DFT results

We ran DFT (r2SCAN) on zinc-blende BePo (F4̄3m, no. 216) and found that its modulus of rigidity is 35 GPa and its tensile modulus is 85 GPa.
When YbAg₈ (I4/mmm, no. 139) is calculated with DFT (r2SCAN), the modulus of rigidity is 19.4 GPa and the tensile modulus is 54.2 GPa.
We ran DFT (r2SCAN) on Dy3Sc2S6 (C2/m) and found that its modulus of rigidity is 53 GPa and its tensile modulus is 132 GPa.
We ran DFT (r2SCAN) on Mg₅InGa (C2/m, no. 12) and found that its modulus of rigidity is 24 GPa and its tensile modulus is 61 GPa.
We ran r2SCAN+rVV10 on CsBr₃ (Pnma, no. 62) (without spin polarization) and found that its modulus of rigidity is 3.9 GPa and its tensile modulus is 10.6 GPa.
We ran DFT (r2SCAN) on delafossite AgRhO₂ (R3̄m, no. 166) and found that its modulus of rigidity is 39 GPa and its tensile modulus is 110 GPa.
We ran DFT (r2SCAN) on AcTaO₄ (C2/c, no. 15) and found that its modulus of rigidity is 45 GPa and its tensile modulus is 118 GPa.
We ran DFT (r2SCAN) on KNa₂TaO₄ (P2/c, no. 13) and found that its modulus of rigidity is 36.4 GPa and its tensile modulus is 89.2 GPa.
When Li5Pd4Zn2Ga7 (P-3m1) is calculated with DFT (r2SCAN), the modulus of rigidity is 31 GPa and the tensile modulus is 83 GPa.
We ran DFT (r2SCAN) on Sm₃Ga₅HfO₁₄ (P3, no. 143) and found that its modulus of rigidity is 49 GPa and its tensile modulus is 133 GPa.
When Li3(N3)2Cl (C2/m) is calculated with r2SCAN+rVV10, the modulus of rigidity is 13.9 GPa and the tensile modulus is 37.2 GPa.
We ran DFT (r2SCAN) on KLa₅Ti₅O₁₈ (R3, no. 146) and found that its modulus of rigidity is 83 GPa and its tensile modulus is 214 GPa.